DFT results

hexagonal BN, O_N-O_N associate, at the measured lattice, charge +1, spin 1/2, about Cs symmetry, nucleus: N with 3 B at 1.45 Å, 3.9 Å from the atom with the most spin, mean of 2 alike by PBEsol on HSE06 geometries -> a_iso(¹⁴N) 0.83 MHz, axial part b of the ¹⁴N hyperfine interaction (A∥ = a_iso + 2b) 0.16 MHz, ¹⁴N nuclear quadrupole coupling constant 0.22 MHz, net unpaired spin inside the atomic Voronoi polyhedron 0.002 electrons
AlN, B_Al-Nᵢ associate, charge +1, spin 1, about Cs symmetry, nucleus: N with 1 N at 1.27 Å, 1 B at 1.62 Å and 1 Al at 2.02 Å, part of the defect and with the most spin by DD-PBE0 on HSE06 geometries (remark: the ground state is unsure) -> a_iso(¹⁴N) 14.8 MHz, axial part b of the ¹⁴N hyperfine interaction (A∥ = a_iso + 2b) 14.4 MHz, net unpaired spin inside the atomic Voronoi polyhedron 0.834 electrons
GaN, Mn_Ga-V_Ga associate, charge 0, spin 5/2, about Cs symmetry, nucleus: N with 3 Ga at 1.92 to 1.93 Å, 3.86 Å from the atom with the most spin, mean of 2 alike by DD-PBE0 on HSE06 geometries (remark: may be spin-contaminated) -> a_iso(¹⁴N) 6.63 MHz, axial part b of the ¹⁴N hyperfine interaction (A∥ = a_iso + 2b) 7.34 MHz, ¹⁴N nuclear quadrupole coupling constant 3.91 MHz, net unpaired spin inside the atomic Voronoi polyhedron 0.804 electrons
beta-Si₃N₄ (space group P6₃/m), Ge_Si-Mg_Si associate, charge -1, spin 1/2, about Cs symmetry, nucleus: N with 3 Si at 1.74 to 1.77 Å, 2.85 Å from the atom with the most spin, mean of 2 alike by DD-PBE0 on HSE06 geometries -> a_iso(¹⁴N) 5.74 MHz, axial part b of the ¹⁴N hyperfine interaction (A∥ = a_iso + 2b) 4.38 MHz, ¹⁴N nuclear quadrupole coupling constant -1.58 MHz, net unpaired spin inside the atomic Voronoi polyhedron 0.075 electrons